First-principles data

bare W(110), reaction SiH3(NiPr2) → SiH3* + NiPr2* (SiH3(NiPr2) = (diisopropylamino)silane) at a full inhibitor layer of butanethiol (bound by BuSH → C4H9S* + ½ H2; 6.1 per nm²), 1.48 nm² cell, gas at 10 Pa by transition-state theory on r2SCAN+rVV10 (remark: not checked against measurements; from a constrained structure, not a true saddle; the inhibitors move aside, over an unknown barrier; with estimated vibrations) → log10 of the prefactor of the reaction from the adsorbed state in s⁻¹ (250 °C) 12.0, log10 of the rate constant of the reaction from the adsorbed state in s⁻¹ (250 °C) -53.2
OH-terminated amorphous SiO₂ (4.1 OH nm⁻²), reaction Ru(tmm)(CO)3 → Ru(tmm)(CO)2* + CO (Ru(tmm)(CO)3 = tricarbonyl(trimethylenemethane)ruthenium) at a full inhibitor layer of phenol (bound by phenol + OH* → C6H5O* + H2O; 4.1 per nm²), less one molecule per cell,, surface cell area 1.45 nm², p = 10 Pa by transition-state theory on r2SCAN+rVV10 (remark: not checked against measurements; from a constrained structure, not a true saddle; one patch of a glass that a learned potential made; the constraint may raise the top; the slab has a lower form; with estimated vibrations) → log10 of the prefactor of the reaction from the adsorbed state in s⁻¹ (250 °C) 11.9, log10 of the rate constant of the reaction from the adsorbed state in s⁻¹ (250 °C) -14.4
bare (100) face of TiN, reaction GaCl3 → GaCl2* + Cl* at a full inhibitor layer of butanethiol (bound by BuSH → C4H9S* + ½ H2; 5.6 per nm²), less one molecule per cell,, surface cell area 1.78 nm², p = 10 Pa by transition-state theory on r2SCAN+rVV10 (remark: not checked against measurements; from a constrained structure, not a true saddle; other bonds change too; the reference layer relaxed to a lower form; the top may be a constrained point on the way into the layer; with estimated vibrations) → log10 of the prefactor of the reaction from the adsorbed state in s⁻¹ (250 °C) 12.1, log10 of the rate constant of the reaction from the adsorbed state in s⁻¹ (250 °C) 6.1
pristine Ru(0001), reaction Ru(acac)3 → Ru(acac)2* + acac* (Ru(acac)3 = tris(acetylacetonato)ruthenium), surface cell area 1.57 nm², p = 10 Pa by transition-state theory on r2SCAN+rVV10 (remark: this method missed its lab check on sticking probabilities; a higher saddle may lie on the way; crowded by its periodic images; the adsorbed molecule has a nearly broken bond) → log10 of the prefactor of the reaction from the adsorbed state in s⁻¹ (250 °C) 11.9, log10 of the rate constant of the reaction from the adsorbed state in s⁻¹ (250 °C) 3.9